1. third intermediate in the aqueous cleavage of the Si-N bond of SiF2-NH in the ring SiF2NH(SiH2NH)2 (a cluster model of silicon nitride) by acid hydrolysis with H3O⁺, 3 further explicit waters, etchant at 1 mol/L, associative path; at this point: adduct: ωB97M-V/SMD//B3LYP-D4 Si-N Wiberg bond order (bond to the leaving group) 0.42, intrinsic atomic orbital charge on the central Si 1.91 e, intrinsic atomic orbital charge on the leaving N -0.95 e, Si-O Wiberg bond order (new bond) 0.66
2. Al3Sc [Pm-3m], Pd migration by the vacancy mechanism, on Al's site, paired with a vacancy of Al: PBEsol on r²SCAN geometries (remark: not checked against measurements) solute-vacancy binding energy (positive if they attract) -0.10 eV
3. Rb–Hf pair (neutral atoms, isolated), lowest state found, head-on (180° c.m. scattering), c.m. energies: scalar-relativistic PBE0 (remark: not checked against measurements; lacks spin-orbit coupling, which matters here) distance of closest approach (at 1 eV) 2.457 Å, distance of closest approach (at 3 eV) 2.148 Å, distance of closest approach (at 10 eV) 1.808 Å, distance of closest approach (at 30 eV) 1.509 Å, distance of closest approach (at 100 eV) 1.192 Å
4. Si-terminated IrSi(011) slab (axes b < a < c) carrying adsorbed CH3NCCH2: r²SCAN+rVV10//rev-vdW-DF2 (remark: the same calculation in rev-vdW-DF2 missed its lab check) adsorption energy (negative if bound) -3.08 eV, formation energy (against CH4(g), NH3(g) and H2(g)) 2.61 eV